Computed values

TiSSe (#156), nanosheet, 5-layer | PBE+D3(BJ) (remark: doubtful) | work function 5.40 eV
α-thorium disilicide(110) surface, 7.2 Å thick film | LDA | work function 3.97 eV
TiAl4, (100) film, about 11 Å thick ({210} on the underlying cubic axes), with Ru for the outermost Al | GGA-PBE | work function 4.33 eV
TiMoN(110) surface (#109), 7.4 Å thick film | GGA-PBE | work function 3.48 eV
ZrTa2C3(001) surface (#71), 19.3 Å thick film | optB86b-vdW | work function 4.50 eV
NiCuAl2(100) surface (#44), 6.9 Å thick film | GGA-PBEsol | work function 4.38 eV
MnCo(110) surface (#221), 7.9 Å thick film | r²SCAN | work function 4.54 eV
Ru2Rh(001) surface (#63), 8.5 Å thick film | r²SCAN | work function 5.10 eV
NiTeSe(11-20) surface (#156), 9.3 Å thick film | WC | work function 4.81 eV
AuCuSn2(11-20) surface (#187), 10.8 Å thick film | r²SCAN | work function 4.40 eV
GeAsSe, neutral arsenic vacancy in a sheet, 24 atoms per supercell | r2SCAN+D3(BJ) (remark: doubtful) | work function 4.74 eV
LiAg(10-10) surface (#194), 7.6 Å thick film | GGA-PBEsol | work function 3.44 eV
niobium diselenide (NbSe2), neutral selenium antisite on the niobium site in a sheet, 36 atoms per supercell | GGA-PBE | work function 5.04 eV
ZrSnSe4 (P2/m), sheet, 1 layer | LDA | work function 6.06 eV
LiSn2As2(11-20) surface (#166), 8.0 Å thick film | r²SCAN | work function 4.13 eV
VPtSi(110) surface (#216), 6.2 Å thick film | GGA-PBE (remark: doubtful) | work function 4.61 eV
Hf3ZrN4 (Imm2), (100) surface, 7.9 Å film | r2SCAN+rVV10 | work function 4.20 eV
orthorhombic rhodium germanide(001) surface, 6.5 Å thick film | GGA-PBEsol | work function 4.68 eV
ZrSiC2(010) surface (#26), 18.7 Å thick film | GGA-PBEsol (remark: doubtful) | work function 3.51 eV
Pt2Al9 (P21/c), (001) surface, 8.8 Å film | WC | work function 4.24 eV
RuIn3(001) surface (#136), 11.1 Å thick film | GGA-PBE | work function 4.20 eV
Sn, (111) film, about 8 Å thick, with Ge for the outermost Sn | LDA (remark: doubtful) | work function 4.33 eV
orthorhombic nickel germanide(010) surface, 3.5 Å thick film | LDA | work function 4.71 eV
tr3-calcium disilicide(11-20) surface, 9.5 Å thick film | WC | work function 3.67 eV
MnP-type ruthenium monophosphide(100) surface, 11.0 Å thick film | LDA | work function 5.20 eV
rock-salt zirconium mononitride(001) surface (#225), 11.4 Å thick film | rev-vdW-DF2 | work function 2.63 eV [measured: ZrN (Fm-3m): work function = 3.9 eV]
Fe4Co(110) surface (#87), 9.0 Å thick film | GGA-PBE | work function 4.02 eV
Cu3Al2(001) surface (#12), 12.9 Å thick film | GGA-PBE | work function 4.20 eV
HfTi2Fe(110) surface (#123), 6.3 Å thick film | LDA (remark: doubtful) | work function 4.34 eV
hcp iridium(10-10) surface, 11.8 Å thick film | vdW-DF-C09 | work function 5.29 eV [measured: Ir (Fm-3m): work function = 5.46 eV]
gold (Au), film with its surfaces parallel to the (311) planes, thickness ~9 Å, Pt replacing the outermost Au atoms | rev-vdW-DF2 | work function 5.70 eV
InSbTe3 (#160), nanosheet, 3-layer | optB88-vdW (remark: doubtful) | work function 4.67 eV